crystal; system; functional; remark; result
w-AlN; (Ti_Al–S_N) defect complex, charge +1, spin 1/2, about Cs symmetry, nucleus: N with 3 Al at 1.88 to 1.91 Å and 1 Ti at 1.91 Å, 1.91 Å from the atom with the most spin; DD-PBE0 on HSE06 geometries; -; "isotropic ¹⁴N hfcc -2.88 MHz; dipolar hyperfine coupling T of ¹⁴N (A∥ = A_iso + 2T) 0.26 MHz; e²Qq/h (¹⁴N) -1.22 MHz; site spin magnetisation (Voronoi-cell integration) -0.011 electrons"
reaction Co(CO)2* → Co(CO)* + CO* on the Al/Co termination of CoAl(110) precovered by CO at 6.6 per nm²; simulation cell of 0.91 nm² in the surface plane; harmonic transition-state theory on r2SCAN+rVV10//rev-vdW-DF2; "the same calculation in rev-vdW-DF2 missed its lab check on clean surfaces' barriers; the energy of spin polarization is rev-vdW-DF2's; the slab's lower magnetic state isn't used"; log10 of the reverse rate constant in s⁻¹ at 300 °C, per site at unit coverages 5.0
Si4O5N2 in the amorphous state; reaction Si-N + H2 → Si-H + H-N of one molecule with one Si-N bond, a single 1.71 Å bond taken as typical, Si under attack has 1 Si–O and 3 Si–N bonds, leaving N bridges 3 Si with angles of 113° and 119° to the attacked bond; PBE0-D3(BJ) on r2SCAN+rVV10 geometries; "not checked against measurements; a learned potential made the glass"; ΔE(free molecule + empty glass → pre-reaction complex) -0.10 eV
Al2O3 on InGa3Zn2O8 (both amorphous); "Ga atom (bonded to 4 O at 1.85 to 1.93 Å; 2.3 Å from the defect's centre; 1.1 Å into the amorphous InGa3Zn2O8 from the interface) at an O vacancy with added 2 H (charge +4; 0.4 Å into the amorphous Al2O3 from the interface) in a stack"; r2SCAN ΔSCF on HSE06 geometries; "atoms' shifts narrowly missed their lab check; one small model of the interface; includes a wider rearrangement of the stack; an unsure alignment; the passivant doesn't stay bonded at the defect"; Ga 2p chemical shift relative to the same atom in the absence of the defect 0.66 eV